First-principles data

We ran PBE+U on lithium gadolinium bromide (Li3GdBr6) (C2/c, no. 15) and found that its cell parameter a is 7.013 Å, its b-axis lattice constant is 12.06 Å, its lattice parameter c is 13.34 Å and its lattice angle β of the conventional cell is 100.0 deg.
We ran DFT-PBEsol on As2In4PSb (Cm, no. 8) (-1.5% biaxial strain parallel to (001)) and found that its cell parameter a is 14.17 Å, its b-axis lattice constant is 4.267 Å, its lattice parameter c is 7.597 Å, its crystallographic density Dx is 5.582 g/cc, its average nearest-neighbor distance is 2.596 Å and its shortest Sb–neighbor distance in the first coordination shell is 2.740 Å.
We ran DFT-r2SCAN on scandium gallium oxide (ScGaO3) (P6_3/mmc, no. 194) and found that its cell parameter a is 3.286 Å, its lattice parameter c is 11.76 Å, its crystallographic density Dx is 4.915 g/cc, its average nearest-neighbor distance is 1.967 Å, its shortest Ga–neighbor distance in the first coordination shell is 1.897 Å and its largest Ga–ligand distance in the first coordination shell is 1.950 Å.
We ran PBE+U on Li3FeNi2O6 (C2/m) and found that its cell parameter a is 13.10 Å, its b-axis lattice constant is 2.875 Å, its lattice parameter c is 5.835 Å and its lattice angle β of the conventional cell is 103.0 deg.
When lithium cadmium manganese fluoride (LiCdMnF6) (C2/c, no. 15) is calculated with PBE+U, the cell parameter a is 5.366 Å, the b-axis lattice constant is 8.826 Å, the lattice parameter c is 9.756 Å and the lattice angle β of the conventional cell is 91.10 deg.
We ran DFT-PBEsol on wurtzite GaSb (P63mc) and found that its cell parameter a is 4.307 Å, its lattice parameter c is 7.101 Å, its crystallographic density Dx is 5.575 g/cc and its average nearest-neighbor distance is 2.643 Å. In the lab, GaSb (F-43m) shows a density of 5.619 g/cm³ (single crystal, 293 K).
When tantalum tungsten oxide (TaWO4) (Cmmm, no. 65) (+2% biaxial strain parallel to (001)) is calculated with DFT-PBE, the cell parameter a is 7.195 Å, the b-axis lattice constant is 7.240 Å, the lattice parameter c is 2.753 Å, the crystallographic density Dx is 9.930 g/cc, the average nearest-neighbor distance is 2.045 Å and the shortest Ta–neighbor distance in the first coordination shell is 2.070 Å.
When gallium arsenide (GaAs) (P6_3/mmc, no. 194) (4 GPa) is calculated with DFT-PBEsol, the cell parameter a is 3.653 Å, the lattice parameter c is 6.239 Å, the crystallographic density Dx is 6.661 g/cc and the average nearest-neighbor distance is 2.623 Å. Experiment gives GaAs (F-43m) at ambient pressure a density of 5.32 g/cm³ (semi-insulating).